Calculated properties

Within PBEsol + a wind-force scattering model, the hop of a host Nb atom into an adjacent Nb vacancy in niobium trialuminide [I4/mmm] (3.83 Å hop along (-1, 0, 0) in fractional coordinates, D0_22 phase) (remark: the same calculation in r2SCAN missed its lab check; the scattering model may not suit this case; may be far off, as the crystal has few carriers; another atom leaves its site on the way; its sign is often wrong in transition metals) is found to have a wind effective valence times resistivity, K, with the current parallel to the atomic jump (negative sign for a wind force along the electron flow) of -225 μΩ cm. The hop of a host Zr atom into an adjacent Zr vacancy in zirconium disilicide [Cmcm] (3.67 Å hop along (0, 0, -1) in fractional coordinates) was studied in PBEsol + a wind-force scattering model (remark: the same calculation in r2SCAN missed its lab check; its sign is often wrong in transition metals), where its wind effective valence times resistivity, K, with the current parallel to the atomic jump (negative sign for a wind force along the electron flow) equals -296 μΩ cm. The hop of a host Si atom into an adjacent Si vacancy in molybdenum disilicide [I4/mmm] (2.58 Å hop along (0, 0, 0.33) in fractional coordinates) was studied in r²SCAN + a wind-force scattering model (remark: this method missed its lab check; the scattering model may not suit this case; may be far off, as the crystal has few carriers; its sign is often wrong in transition metals), where its wind effective valence times resistivity, K, with the current parallel to the atomic jump (negative sign for a wind force along the electron flow) equals 27 μΩ cm. Within PBEsol + a wind-force scattering model, the jump of one host Al atom into a neighboring Al vacancy in Al3Ir [P63/mmc] (2.8 Å jump with fractional vector 0.67, 0.33, -0.17, from the 2b Al site to the 4f Al site) (remark: the same calculation in r2SCAN missed its lab check; the lattice has imaginary phonons in one or more functionals; its sign is often wrong in transition metals; the jump passes through an intermediate minimum) is found to have a wind effective valence times resistivity, K, with the current parallel to the atomic jump (negative sign for a wind force along the electron flow) of -42 μΩ cm. Within LAK + a wind-force scattering model, the hop of a host Al atom into an adjacent Al vacancy in AlAu [P21/m] (Al(2e, NN Au at 2.61 Å) → equivalent site, 3.43 Å hop, fractional displacement (0, -1, 0), cell angle β = 92°) (remark: the same calculation in r2SCAN missed its lab check; the jump passes through an intermediate minimum) is found to have a wind effective valence times resistivity, K, with the current parallel to the atomic jump (negative sign for a wind force along the electron flow) of -110 μΩ cm. Within r²SCAN + a wind-force scattering model, the jump of one host Si atom into a neighboring Si vacancy in TiSi2 [Fddd] (2.67 Å jump with fractional vector 0, 0.32, 0, with a the shortest axis and c the longest) (remark: this method missed its lab check; its sign is often wrong in transition metals) is found to have a wind effective valence times resistivity, K, with the current parallel to the atomic jump (negative sign for a wind force along the electron flow) of -105 μΩ cm. The hop of a host Si atom into an adjacent Si vacancy in rhodium silicide [Pnma] (2.66 Å hop along (-0.37, -0.5, 0.11) in fractional coordinates) was studied in PBEsol + a wind-force scattering model (remark: the same calculation in r2SCAN missed its lab check; may be far off, as the crystal has few carriers; its sign is often wrong in transition metals), where its wind effective valence times resistivity, K, with the current parallel to the atomic jump (negative sign for a wind force along the electron flow) equals -172 μΩ cm. Within r²SCAN + a wind-force scattering model, the hop of a host Ni atom into an adjacent Ni vacancy in Al3Ni5 [Cmmm] (Ni(2a) → Ni(4h) jump, distance 2.6 Å, fractional displacement (0.28, 0, 0.5), cell with a < b) (remark: this method missed its lab check; its sign is often wrong in transition metals) is found to have a wind effective valence times resistivity, K, with the current parallel to the atomic jump (negative sign for a wind force along the electron flow) of -58 μΩ cm, an electron-wind parameter K (Z*_w ρ) for I ∥ a, counted negative when the wind drives the atom along the electron flow of -21 μΩ cm and a product of resistivity and wind effective charge number, K, current along the c axis (negative if the atom is pushed with the electrons) of -93 μΩ cm. Within RPBE + a wind-force scattering model, the exchange of a solute Mg atom with a neighboring Au vacancy in gold [Fm-3m] (2.92 Å hop along (0, 0.5, 0.5) in fractional coordinates) (remark: the same calculation in r2SCAN missed its lab check; the calculated sign isn't robust) is found to have a wind effective valence times resistivity, K, with the current parallel to the atomic jump (negative sign for a wind force along the electron flow) of -8 μΩ cm. The jump of one solute Re atom into a neighboring Ru vacancy in Ru [P63/mmc] (2.64 Å jump with fractional vector 0.33, 0.67, 0.5) was studied in r²SCAN + a wind-force scattering model (remark: this method missed its lab check; its sign is often wrong in transition metals), where its wind effective valence times resistivity, K, with the current parallel to the atomic jump (negative sign for a wind force along the electron flow) equals 185 μΩ cm, its product of resistivity and wind effective charge number, K, current along the c axis (negative if the atom is pushed with the electrons) equals 200 μΩ cm and its electron-wind coefficient K, wind effective charge times resistivity, for current perpendicular to c (negative for a force along the electron flow) equals 159 μΩ cm. Within r²SCAN + a wind-force scattering model, the jump of one host Al atom into a neighboring Al vacancy in CuAl [C2/m] (2.9 Å jump with fractional vector 0.25, 0, 0.01, from the 4i Al site whose nearest neighbor is Cu at 2.50 Å to an equivalent one, cell with β = 125°) (remark: this method missed its lab check) is found to have a wind effective valence times resistivity, K, with the current parallel to the atomic jump (negative sign for a wind force along the electron flow) of -65 μΩ cm. Within RPBE + a wind-force scattering model, the exchange of a solute W atom with a neighboring Cu vacancy in copper [Fm-3m] (2.53 Å hop along (0, 0.5, 0.5) in fractional coordinates) (remark: the same calculation in r2SCAN missed its lab check) is found to have a wind effective valence times resistivity, K, with the current parallel to the atomic jump (negative sign for a wind force along the electron flow) of -1023 μΩ cm. Within RPBE + a wind-force scattering model, the jump of one solute Pd atom into a neighboring Ir vacancy in Ir [Fm-3m] (2.72 Å jump with fractional vector 0, 0.5, 0.5) (remark: the same calculation in r2SCAN missed its lab check; the calculated sign isn't robust; its sign is often wrong in transition metals) is found to have a wind effective valence times resistivity, K, with the current parallel to the atomic jump (negative sign for a wind force along the electron flow) of -8 μΩ cm. Within RPBE + a wind-force scattering model, the hop of a host Ti atom into an adjacent Ti vacancy in titanium monosilicide [Pnma] (3.23 Å hop along (0.15, 0.5, 0.5) in fractional coordinates) (remark: the same calculation in r2SCAN missed its lab check; may be far off, as the crystal has few carriers; its sign is often wrong in transition metals) is found to have a wind effective valence times resistivity, K, with the current parallel to the atomic jump (negative sign for a wind force along the electron flow) of -139 μΩ cm. Within PBEsol + a wind-force scattering model, the exchange of a solute Mn atom with a neighboring Ag vacancy in silver [Fm-3m] (2.9 Å hop along (0, 0.5, 0.5) in fractional coordinates) (remark: the same calculation in r2SCAN missed its lab check) is found to have a wind effective valence times resistivity, K, with the current parallel to the atomic jump (negative sign for a wind force along the electron flow) of -84 μΩ cm. Within RPBE + a wind-force scattering model, the exchange of a solute Ge atom with a neighboring Mo vacancy in molybdenum [Im-3m] (2.73 Å hop along (0.5, 0.5, 0.5) in fractional coordinates) (remark: the same calculation in r2SCAN missed its lab check; its sign is often wrong in transition metals) is found to have a wind effective valence times resistivity, K, with the current parallel to the atomic jump (negative sign for a wind force along the electron flow) of 63 μΩ cm. The jump of one host Si atom into a neighboring Si vacancy in PdSi [Pnma] (3.45 Å jump with fractional vector 0, -1, 0) was studied in PBEsol + a wind-force scattering model (remark: the same calculation in r2SCAN missed its lab check; its sign is often wrong in transition metals; the jump passes through an intermediate minimum), where its wind effective valence times resistivity, K, with the current parallel to the atomic jump (negative sign for a wind force along the electron flow) equals -147 μΩ cm. Within LAK + a wind-force scattering model, the exchange of a solute Ru atom with a neighboring Ta vacancy in tantalum [Im-3m] (2.86 Å hop along (0.5, 0.5, 0.5) in fractional coordinates) (remark: the same calculation in r2SCAN missed its lab check; its sign is often wrong in transition metals) is found to have a wind effective valence times resistivity, K, with the current parallel to the atomic jump (negative sign for a wind force along the electron flow) of 65 μΩ cm. Within PBEsol + a wind-force scattering model, the hop of a host Hf atom into an adjacent Hf vacancy in hafnium monosilicide [Pnma] (3.38 Å hop along (0.15, 0.5, 0.5) in fractional coordinates) (remark: the same calculation in r2SCAN missed its lab check; its sign is often wrong in transition metals) is found to have a wind effective valence times resistivity, K, with the current parallel to the atomic jump (negative sign for a wind force along the electron flow) of -101 μΩ cm. The hop of a host Si atom into an adjacent Si vacancy in scandium monosilicide [Cmcm] (3.99 Å hop along (-1, 0, 0) in fractional coordinates) was studied in RPBE + a wind-force scattering model (remark: the same calculation in r2SCAN missed its lab check; not relaxed in its magnetic state; its sign is often wrong in transition metals), where its wind effective valence times resistivity, K, with the current parallel to the atomic jump (negative sign for a wind force along the electron flow) equals -217 μΩ cm. Within r²SCAN + a wind-force scattering model, the jump of one host Al atom into a neighboring Al vacancy in Al3Y [P63/mmc] (3.56 Å jump with fractional vector 0.57, 0.57, 0) (remark: this method missed its lab check; its sign is often wrong in transition metals) is found to have a wind effective valence times resistivity, K, with the current parallel to the atomic jump (negative sign for a wind force along the electron flow) of -195 μΩ cm. The hop of a host Y atom into an adjacent Y vacancy in Al2Y [Fd-3m] (3.4 Å hop along (-0.25, 0.25, 0.25) in fractional coordinates) was studied in r²SCAN + a wind-force scattering model (remark: this method missed its lab check; its sign is often wrong in transition metals), where its wind effective valence times resistivity, K, with the current parallel to the atomic jump (negative sign for a wind force along the electron flow) equals -310 μΩ cm. Within RPBE + a wind-force scattering model, the hop of a host Si atom into an adjacent Si vacancy in tantalum disilicide [P6222] (2.83 Å hop along (0.32, -0.37, 0) in fractional coordinates) (remark: the same calculation in r2SCAN missed its lab check; the calculated sign isn't robust; its sign is often wrong in transition metals) is found to have a wind effective valence times resistivity, K, with the current parallel to the atomic jump (negative sign for a wind force along the electron flow) of -22 μΩ cm. The exchange of a solute In atom with a neighboring Nb vacancy in niobium [Im-3m] (2.86 Å hop along (0.5, 0.5, 0.5) in fractional coordinates) was studied in LAK + a wind-force scattering model (remark: the same calculation in r2SCAN missed its lab check; its sign is often wrong in transition metals), where its wind effective valence times resistivity, K, with the current parallel to the atomic jump (negative sign for a wind force along the electron flow) equals 75 μΩ cm. Within PBEsol + a wind-force scattering model, the exchange of a solute Ta atom with a neighboring Rh vacancy in rhodium [Fm-3m] (2.69 Å hop along (0, 0.5, 0.5) in fractional coordinates) (remark: the same calculation in r2SCAN missed its lab check; its sign is often wrong in transition metals) is found to have a wind effective valence times resistivity, K, with the current parallel to the atomic jump (negative sign for a wind force along the electron flow) of 100 μΩ cm. Within RPBE + a wind-force scattering model, the hop of a host Si atom into an adjacent Si vacancy in tungsten disilicide [I4/mmm] (2.63 Å hop along (-0.5, -0.5, -0.17) in fractional coordinates) (remark: the same calculation in r2SCAN missed its lab check; the scattering model may not suit this case; the calculated sign isn't robust; its sign is often wrong in transition metals) is found to have a wind effective valence times resistivity, K, with the current parallel to the atomic jump (negative sign for a wind force along the electron flow) of -2 μΩ cm. The hop of a host Al atom into an adjacent Al vacancy in Al3Os2 [I4/mmm] (2.68 Å hop from the Al 4e site to a symmetry-equivalent site, Δr = (-0.5, -0.5, 0.11) in fractional coordinates) was studied in LAK + a wind-force scattering model (remark: the same calculation in r2SCAN missed its lab check; its sign is often wrong in transition metals), where its wind effective valence times resistivity, K, with the current parallel to the atomic jump (negative sign for a wind force along the electron flow) equals -151 μΩ cm. The hop of a host Si atom into an adjacent Si vacancy in pentatungsten trisilicide [I4/mcm] (3.33 Å jump between equivalent Si(8h) sites, fractional displacement (-0.16, -0.16, -0.5)) was studied in r²SCAN + a wind-force scattering model (remark: this method missed its lab check; its sign is often wrong in transition metals), where its wind effective valence times resistivity, K, with the current parallel to the atomic jump (negative sign for a wind force along the electron flow) equals 45 μΩ cm, its product of resistivity and wind effective charge number, K, current along the c axis (negative if the atom is pushed with the electrons) equals 36 μΩ cm and its electron-wind coefficient K, wind effective charge times resistivity, for current perpendicular to c (negative for a force along the electron flow) equals 58 μΩ cm. Within RPBE + a wind-force scattering model, the jump of one host Mo atom into a neighboring Mo vacancy in Mo5Si3 [I4/mcm] (2.45 Å jump with fractional vector 0, 0, -0.5, from the 4b Mo site to an equivalent one) (remark: the same calculation in r2SCAN missed its lab check; its sign is often wrong in transition metals) is found to have a wind effective valence times resistivity, K, with the current parallel to the atomic jump (negative sign for a wind force along the electron flow) of -232 μΩ cm. The hop of a host Al atom into an adjacent Al vacancy in Al3Ni2 [P-3m1] (2.73 Å hop from the Al 2d site to a symmetry-equivalent site, Δr = (0.33, 0.67, -0.3) in fractional coordinates) was studied in RPBE + a wind-force scattering model (remark: the same calculation in r2SCAN missed its lab check; its sign is often wrong in transition metals), where its wind effective valence times resistivity, K, with the current parallel to the atomic jump (negative sign for a wind force along the electron flow) equals -133 μΩ cm. Within r²SCAN + a wind-force scattering model, the hop of a host Ru atom into an adjacent Ru vacancy in Al3Ru2 [I4/mmm] (3.08 Å hop along (0, -1, 0) in fractional coordinates) (remark: this method missed its lab check; its sign is often wrong in transition metals) is found to have a wind effective valence times resistivity, K, with the current parallel to the atomic jump (negative sign for a wind force along the electron flow) of -554 μΩ cm. The hop of a host Ti atom into an adjacent Ti vacancy in pentatitanium trisilicide [P63/mcm] (Ti(6g) → equivalent site, jump length 3.22 Å, fractional displacement (-0.25, 0.25, 0)) was studied in PBEsol + a wind-force scattering model (remark: the same calculation in r2SCAN missed its lab check; may be far off, as the crystal has few carriers; not relaxed in its magnetic state; its sign is often wrong in transition metals), where its wind effective valence times resistivity, K, with the current parallel to the atomic jump (negative sign for a wind force along the electron flow) equals 501 μΩ cm.